Calculated properties

With PET-OMat-S (machine-learned potential), we obtain for a substitutional Mg impurity at the Y site in rock salt YN (space group Fm3̄m, #225) (substitution level 1/16) a substitution energy of 3.27 eV.
Calculations on a substitutional Tl impurity at the Al site in TiNi₂Al (space group P6₃/mmc, #194) (substitution level 1/8) with r2SCAN+SOC yield a substitution energy of 2.07 eV.